Computed values

formula & symmetry & case & functional & volume [Å³ per atom] \\
\hline
tetragonal BaFe$_{2}$PAs & I4mm & +1.5% biaxial strain in the (110) plane & DFT-PBEsol & 18.4 \\